Within DFT (r2SCAN), triclinic IrOs11Si12 (P1, #1) is found to have an atomic volume of 14 Å^3/atom.